Simulation summary

formula  space group  functional  remark  mean electron effective mass [electron masses]
KHf$_{2}$N$_{3}$  P$\bar{3}$m1, #164  PBEsol  -  0.53
Zn$_{4}$HgSTe$_{4}$  R3m, #160  r2SCAN+D4  doubtful: the gap is so narrow that the bands may be inverted  0.09
Na$_{2}$AsH  I4mm, #107  MS2  -  0.21
Mg$_{2}$SiGeSe$_{6}$  R3, #146  LAK  -  0.39
GaAlB2Sb4  Cm  TASK  doubtful  0.26
Sb$_{4}$Se$_{4}$BrCl$_{3}$  P3m1, #156  rVV10  -  0.28
Zr3TiN4O2  Amm2  r2SCAN+D3(BJ)-ATM  doubtful  0.39
CsRbAgCl7  I-4m2  r2SCAN+D4  -  0.47